Simulation summary

Si(nPr)Cl3 adsorbed on TiN(111), with a full layer of O in the places of the next N, 1.08 intact molecules per nm²; r2SCAN+rVV10 (remark: an idealized termination); shortest nonbonded distance from adsorbate Cl to surface Ti 4.09 Å